Calculated properties

We ran PBEsol+SOC on ZrTaIrSi2 (space group F222) and found that its electronic density of states near the Fermi level (within about 0.4 eV) is 0.830 states/eV per atom.